DFT-HSE06 predicts that substitutional magnesium (MgSi) in diamond cubic Si (charge 0, spin 1, about C3v symmetry, nucleus: Si with 3 Si at 2.32 to 2.33 Å and 1 Mg at 2.61 Å, with the most spin, mean of 3 alike) has a net spin within the atom's Voronoi cell of 0.301 electrons, a net s-electron spin within the atom's projector augmented-wave sphere of 0.011 electrons, a p-orbital spin population in the atom's PAW sphere of 0.121 electrons and an atomic d spin population ρ_d (PAW sphere) of 0.002 electrons.